crystal & system & method & remark & result \\
\hline
perovskite-phase BaTiO$_{3}$ with Si occupying 1 of the Ti sites in 8 formula units & stress-free, space group Cm, pseudocubic axes a ≤ b ≤ c, single domain at 0 K and fixed strain & r2SCAN+rVV10 with PBEsol's Born charges and ε∞ & this method missed its lab check; functionals give different space groups; the cell is polar, so this may be a frozen ferroelectric's response & average total (electronic + ionic) dielectric constant 97.3; total (electronic + ionic) dielectric constant along a 135; b-axis static dielectric constant 135; ε$_{c}$(0) 21.4 \\
P21/c ZrO$_{2}$ with 6.25% of the cations replaced by Y, charge-balanced by O vacancies at 1.56% site concentration & epitaxial constraint: polar phase (001), biaxial strain -1%, orientation of lowest energy for this phase, 1 SQS, Zr$_{30}$Y$_{2}$O$_{63}$ & DFT-PBEsol & not checked against measurements & ε$_{r}$^S (static, mean) 19.6; strain-clamped static relative permittivity normal to the film, longest cell axis out of plane and unique twofold axis in plane 16.8; ⟨ε$_{∞}$⟩ 5.22; smallest principal static relative permittivity, strain-clamped 16.6; second-largest principal static permittivity at constant strain 20.6; largest principal static relative permittivity ε^S 21.5 \\
tetragonal P42/nmc Hf$_{0.5}$Zr$_{0.5}$O$_{2}$ with Sr substituting 3.12% of the cation sites and charge-compensating vacancies on 1.56% of the O sites & epitaxial constraint: polar phase (111), biaxial strain +3%, orientation of lowest energy for this phase, 1 SQS, Zr$_{16}$Hf$_{15}$SrO$_{63}$ & r2SCAN+rVV10 & this method missed its lab check; the tetragonal cell is distorted, and is tetragonal only on average & ε$_{r}$^S (static, mean) 26.6; strain-clamped static relative permittivity normal to the film, c axis at about 55° to the normal 26.6; smallest principal static relative permittivity, strain-clamped 18.8; second-largest principal static permittivity at constant strain 28.9; largest principal static relative permittivity ε^S 32.0 \\
a (111) superlattice of perovskite SrTiO3 and CaHfO3 & 3 and 1 cation planes in turn, stress-free, space group R3, pseudocubic axes a ≤ b ≤ c, single domain at 0 K and fixed strain & DFT (LDA) & the same calculation in r2SCAN+rVV10 missed its lab check; the cell is polar, so this may be a frozen ferroelectric's response; omits the quantum motion that keeps real SrTiO3 non-polar & average total (electronic + ionic) dielectric constant 62.3; ε$_{⊥}$(ω = 0) normal to the layers 62.1; total (electronic + ionic) dielectric constant along a 61.9; b-axis static dielectric constant 62.2; ε$_{c}$(0) 62.7 \\
Sr$_{2}$ZrO$_{4}$ in the Ruddlesden-Popper structure & (001) film at -2% biaxial strain, space group Pbca, the ideal Ruddlesden-Popper cell's axes a ≤ b, single domain at 0 K and fixed strain & r2SCAN+rVV10 with PBEsol's Born charges and ε∞ & not checked against measurements & average total (electronic + ionic) dielectric constant 24.8; static k value in the film thickness direction 14.5; total (electronic + ionic) dielectric constant along a 30.0; b-axis static dielectric constant 30.0; ε$_{c}$(0) 14.5 \\
monoclinic (P21/c) HfO2 with Sn on 18.8% of the cation sites & stress-free, one quasi-random Hf26Sn6O64 cell & DFT-HSE06 & - & ε$_{r}$^S (static, mean) 17.8; smallest principal static relative permittivity, strain-clamped 14.2; second-largest principal static permittivity at constant strain 18.1; largest principal static relative permittivity ε^S 21.0 \\
tetragonal (P42/nmc) HfO2 with Ga on 18.8% of the cation sites and compensating vacancies on 4.69% of the O sites & stress-free, one quasi-random Hf26Ga6O61 cell & r2SCAN+rVV10 & this method missed its lab check; the tetragonal cell is distorted, and is tetragonal only on average & ε$_{r}$^S (static, mean) 22.7; smallest principal static relative permittivity, strain-clamped 18.2; second-largest principal static permittivity at constant strain 23.5; largest principal static relative permittivity ε^S 26.5 \\
rutile TiO2 & (001) film clamped to the lattice of MoO2, space group I-4, the ideal rutile cell's axes a ≤ b, single domain at 0 K and fixed strain & r2SCAN+rVV10 with PBEsol's Born charges and ε∞ & this method missed its lab check; undoped rutile TiO2 comes out much too soft & average total (electronic + ionic) dielectric constant 61.6; static k value in the film thickness direction 88.9; total (electronic + ionic) dielectric constant along a 47.9; b-axis static dielectric constant 47.9; ε$_{c}$(0) 88.9 \\
Si-doped polar orthorhombic (Pca2_1) Hf$_{0.5}$Zr$_{0.5}$O$_{2}$ with Si on 6.25% of the cation sites and uncompensated vacancies on 1.56% of the O sites & fully relaxed, single Hf$_{15}$Zr$_{15}$Si$_{2}$O$_{63}$ SQS & r2SCAN+rVV10 & not checked against measurements & ε$_{r}$^S (static, mean) 25.7; ⟨ε$_{∞}$⟩ 4.87; static dielectric constant along the long a axis at fixed strain 19.0; static dielectric constant along b at fixed strain 27.3; static dielectric constant parallel to the polarization axis c at constant strain 30.8 \\
monoclinic (P21/c) ZrO2 with Ba on 6.25% of the cation sites and compensating vacancies on 3.12% of the O sites & clamped to the polar phase's (001) plane at 0% biaxial strain, in its own lowest orientation, one quasi-random Zr30Ba2O62 cell & DFT-PBEsol & not checked against measurements & ε$_{r}$^S (static, mean) 21.3; strain-clamped static relative permittivity normal to the film, longest cell axis out of plane and unique twofold axis in plane 18.1; ⟨ε$_{∞}$⟩ 5.28; smallest principal static relative permittivity, strain-clamped 17.6; second-largest principal static permittivity at constant strain 23.0; largest principal static relative permittivity ε^S 23.3 \\
monoclinic (P21/c) Hf0.5Zr0.5O2 with Sr on 6.25% of the cation sites and compensating vacancies on 3.12% of the O sites & clamped to the polar phase's (001) plane at -2% biaxial strain, in its own lowest orientation, one quasi-random Hf15Zr15Sr2O62 cell & DFT-PBEsol & not checked against measurements & ε$_{r}$^S (static, mean) 18.8; strain-clamped static relative permittivity normal to the film, longest cell axis out of plane and unique twofold axis in plane 16.3; ⟨ε$_{∞}$⟩ 5.06; smallest principal static relative permittivity, strain-clamped 15.9; second-largest principal static permittivity at constant strain 19.7; largest principal static relative permittivity ε^S 20.9 \\
monoclinic polymorph of ZrO$_{2}$ (space group P21/c) & polar-phase (111) in-plane lattice, ε$_{∥}$ = +1%, this phase in its lowest-energy epitaxial orientation & DFT-PBEsol & not checked against measurements & ε$_{r}$^S (static, mean) 22.1; out-of-plane static dielectric constant (constant strain, long axis ~55° and twofold axis ~55° from the film normal, normal inside the obtuse angle) 23.1; ⟨ε$_{∞}$⟩ 5.51; smallest principal static relative permittivity, strain-clamped 19.0; second-largest principal static permittivity at constant strain 22.9; largest principal static relative permittivity ε^S 24.3 \\
tetragonal ZrO$_{2}$ (P42/nmc) with cation sites 3.12% occupied by Si and O sites 1.56% vacant, uncompensated & fully relaxed, single Zr$_{31}$SiO$_{63}$ SQS & r2SCAN+rVV10 & this method missed its lab check & ε$_{r}$^S (static, mean) 40.6; smallest principal static relative permittivity, strain-clamped 20.4; second-largest principal static permittivity at constant strain 49.1; largest principal static relative permittivity ε^S 52.2 \\
perovskite compound CaHfO$_{3}$ & (001)-oriented film under +2% biaxial strain, space group P21/m, pseudocubic axes with a ≤ b, single domain, 0 K, constant strain & DFT-PBEsol & not checked against measurements & average total (electronic + ionic) dielectric constant 43.5; static k value in the film thickness direction 23.8; total (electronic + ionic) dielectric constant along a 36.5; b-axis static dielectric constant 70.3; ε$_{c}$(0) 23.7 \\
monoclinic (P21/c) ZrO2 with Sr on 9.38% of the cation sites and compensating vacancies on 4.69% of the O sites & stress-free, one quasi-random Zr29Sr3O61 cell & DFT (LDA) & - & ε$_{r}$^S (static, mean) 19.2; smallest principal static relative permittivity, strain-clamped 16.7; second-largest principal static permittivity at constant strain 19.9; largest principal static relative permittivity ε^S 21.1 \\
Te-doped m-Hf$_{0.5}$Zr$_{0.5}$O$_{2}$ (P21/c), 3.12 cat% Te & fully relaxed, single Zr$_{16}$Hf$_{15}$TeO$_{64}$ SQS & DFT-PBEsol & - & ε$_{r}$^S (static, mean) 20.2; smallest principal static relative permittivity, strain-clamped 16.7; second-largest principal static permittivity at constant strain 21.1; largest principal static relative permittivity ε^S 22.6 \\
tetragonal (P42/nmc) ZrO2 with Y on 12.5% of the cation sites and compensating vacancies on 3.12% of the O sites, with the dopants filling adjacent cation planes in turn, normal to the polar phase's a axis & variable-cell relaxation to zero stress, Zr$_{28}$Y$_{4}$O$_{62}$ supercell & DFT-r2SCAN & the same calculation in r2SCAN+rVV10 missed its lab check; the tetragonal cell is distorted, and is tetragonal only on average & ε$_{r}$^S (static, mean) 41.9; smallest principal static relative permittivity, strain-clamped 24.3; second-largest principal static permittivity at constant strain 38.4; largest principal static relative permittivity ε^S 63.1 \\
tetragonal P42/nmc ZrO$_{2}$ with Al substituting 6.25% of the cation sites and charge-compensating vacancies on 1.56% of the O sites & epitaxial constraint: polar phase (001), biaxial strain +1%, orientation of lowest energy for this phase, 1 SQS, Zr$_{30}$Al$_{2}$O$_{63}$ & DFT-r2SCAN & the same calculation in r2SCAN+rVV10 missed its lab check; the tetragonal cell is distorted, and is tetragonal only on average; functionals disagree widely & ε$_{r}$^S (static, mean) 18.1; clamped out-of-plane static dielectric constant with the c axis lying in the film plane 20.0; smallest principal static relative permittivity, strain-clamped 14.7; second-largest principal static permittivity at constant strain 19.0; largest principal static relative permittivity ε^S 20.5 \\
polar Pca2₁ phase of Hf$_{0.5}$Zr$_{0.5}$O$_{2}$ with 6.25 cat.% Ga and 6.25 cat.% Ta & fully relaxed, single Hf$_{14}$Zr$_{14}$Ga$_{2}$Ta$_{2}$O$_{64}$ SQS & r2SCAN+rVV10 & - & ε$_{r}$^S (static, mean) 23.7; static dielectric constant along the long a axis at fixed strain 20.0; static dielectric constant along b at fixed strain 25.9; static dielectric constant parallel to the polarization axis c at constant strain 25.2 \\
polar orthorhombic (Pca21) Hf0.5Zr0.5O2 with Ce on 9.38% of the cation sites & stress-free, one quasi-random Zr15Hf14Ce3O64 cell & DFT (LDA) & - & ε$_{r}$^S (static, mean) 25.0; static dielectric constant along the long a axis at fixed strain 21.7; static dielectric constant along b at fixed strain 26.7; static dielectric constant parallel to the polarization axis c at constant strain 26.5 \\
(La, N) co-substituted perovskite SrTiO$_{3}$ (1 La on Sr sites and 1 N on O sites per 4 formula units) & lowest-energy config. found, stress = 0, SG P1, pseudocubic a ≤ b ≤ c, single domain, 0 K, const. strain & DFT-PBEsol & the same calculation in r2SCAN+rVV10 missed its lab check; the cell is polar, so this may be a frozen ferroelectric's response; omits the quantum motion that keeps real SrTiO3 non-polar & average total (electronic + ionic) dielectric constant 192; total (electronic + ionic) dielectric constant along a 237; b-axis static dielectric constant 123; ε$_{c}$(0) 215 \\
perovskite compound LaScO$_{3}$ & single-domain (111) film, +2% epitaxial strain, P21/c phase, pseudocubic setting a ≤ b ≤ c, T = 0 K, fixed strain & DFT (LDA) & not checked against measurements & average total (electronic + ionic) dielectric constant 31.9; static k value in the film thickness direction 31.2; total (electronic + ionic) dielectric constant along a 30.9; b-axis static dielectric constant 30.9; ε$_{c}$(0) 33.9 \\
P21/c HfO$_{2}$ with 6.25% of the cations replaced by Er, charge-balanced by O vacancies at 1.56% site concentration & epitaxial constraint: polar phase (111), biaxial strain 0%, orientation of lowest energy for this phase, 1 SQS, Hf$_{30}$Er$_{2}$O$_{63}$ & DFT-PBEsol & not checked against measurements; the monoclinic phase is strongly distorted & ε$_{r}$^S (static, mean) 24.0; low-frequency clamped dielectric constant normal to the film, long axis at about 55° and twofold axis at about 55° to the normal, normal within its acute angle 22.0; ⟨ε$_{∞}$⟩ 4.88; smallest principal static relative permittivity, strain-clamped 16.5; second-largest principal static permittivity at constant strain 22.7; largest principal static relative permittivity ε^S 32.9 \\
polar orthorhombic (Pca21) HfO2 with Ce on 6.25% of the cation sites & (111) film at +1% biaxial strain, one quasi-random Hf30Ce2O64 cell & DFT-PBEsol & not checked against measurements & ε$_{r}$^S (static, mean) 24.6; out-of-plane static dielectric constant at fixed strain 23.8; ⟨ε$_{∞}$⟩ 5.31; static dielectric constant along the long a axis at fixed strain 21.6; static dielectric constant along b at fixed strain 27.2; static dielectric constant parallel to the polarization axis c at constant strain 25.1 \\